| Crystal | System | Method | Remark | O 1s BE shift (initial state only) vs. mean O BE of the defect-free film [eV] | Defect-induced initial-state shift in the O 1s binding energy of the same atom [eV] |
|---|---|---|---|---|---|
| InGaZnO₄ in the amorphous state | O atom (bonded to 2 Ga and 1 Zn; 3.72 Å from the defect) at an O vacancy holding one H (charge +1; as H on metal; the missing O was bonded to 2 Ga and 1 Zn; nearest metals Ga at 1.8 Å, Zn at 1.8 Å, Ga at 2.9 Å, Zn at 3.8 Å and Ga at 3.9 Å) | r²SCAN | not checked against measurements; a learned potential made the glass; without the cell's charged background, about 0.2 eV higher per unit of positive charge; with the core hole its sign may differ | 0.27 | -0.03 |